Calculated properties

Formula	Symmetry	Case	Functional	Remark	Result
cubic InP	#216	complex of a P-on-In antisite and a P-on-In antisite, charge -2, atom: P with 3 In at 2.52 to 2.53 Å, 2.2 Å from the defect	PBEsol ΔSCF on r2SCAN geometries	such values missed their lab check, which had only other elements; one k-point can split like atoms by about 0.3 eV	P 2p core-level shift (CLS) referenced to the ideal bulk crystal -0.89 eV
reaction of WHCl5 with H2 to form WH2Cl4 and HCl in the gas phase	-	-	transition-state theory with Eckart tunneling on CCSD(T)//ωB97X-D3(BJ)	the same calculation in ωB97M-V missed its lab check on rates; a lower saddle may exist; its basis overbinds saddles with such heavy atoms, so the barrier is probably too low	log10 k at 100 °C (high-pressure limit, k in cm³ molecule⁻¹ s⁻¹) -24.9; log10 k at 200 °C (high-pressure limit, k in cm³ molecule⁻¹ s⁻¹) -22.2; log10 k at 300 °C (high-pressure limit, k in cm³ molecule⁻¹ s⁻¹) -20.4; log10 k at 400 °C (high-pressure limit, k in cm³ molecule⁻¹ s⁻¹) -19.1
a-InGaZnO (In:Ga:Zn = 1:4:1)	-	O atom (neighbours Ga at 1.82 Å (which has 4 O), Zn at 1.93 Å (3 O), In at 2.11 Å (6 O)), no defects, quench #4, broadening = 1 eV, energy calibrated to expt. ZnO peak	LAK with a full core hole on r2SCAN geometries	such values missed their lab check; a learned potential made the glass	O K-edge absorption threshold (taken at a cross-section of 0.25 Mb) 532.09 eV; center of gravity of the O K-edge absorption from 528 to 548 eV 538.27 eV; location of the 1st of 3 maxima in the O K-edge absorption cross-section 534.6 eV; hν at the 2nd of 3 O K-edge absorption maxima 539.7 eV; O K-edge XANES peak position (peak 3 of 3) 543.9 eV
TaP	#109	freestanding 1.14 nm (001) film, 8-atomic-layer asymmetric slab, ordered H adsorption on the Ta-terminated top side at 9 × 10¹⁴ atoms/cm², 300 K, conduction along the low-conductance in-plane <100> axis	PBEsol on rescaled r2SCAN geometries	not checked against measurements; for the clean film: functionals differ widely on its moments	ballistic conductance ratio G/G_clean (same crystallographic direction) 0.725